Computed values

compound, symmetry, system, method, result
KScSe2, R-3m, -, r2SCAN+rVV10, energy required to release solid Se 3.75 eV/atom; mass of selenium liberated in step 1 relative to initial sample mass 48.9 %
HfCoSn, P-62m, -, DFT-r2SCAN, calculated density 11.44 g/cm3; energy above the lowest-energy combination of other phases 13 meV per atom; cohesion energy 5.16 eV/atom; density of states at the Fermi level 0.21 per eV per atom
Mg2BeSe3, Cmc21, -, DFT-r2SCAN, volume per atom 22.9 A^3/atom
LuNiC2, Amm2, -, DFT-r2SCAN, ΔHf -0.41 eV/atom
NaTl2LuF6, C2/m, "gap: HSE06, wavelength: 589, thickness: 500", "r2SCAN with independent particles and HSE06's gap, at long wavelengths", static refractive index in the independent-particle approximation 1.71; static birefringence Δn (IPA) 0.002
Hg2SO4, P2/c, -, DFT-HSE06, calculated minimum direct band gap 4.06 eV
HfTaO3(BO3), P21, -, DFT-PBE, calculated density 7.23 g/cm3; energy above the lowest-energy combination of other phases 83 meV per atom; cohesion energy 7.24 eV/atom
SrPd2Bi2, I4/mmm, -, DFT-r2SCAN, net magnetic moment μ 0.00 μ_B/atom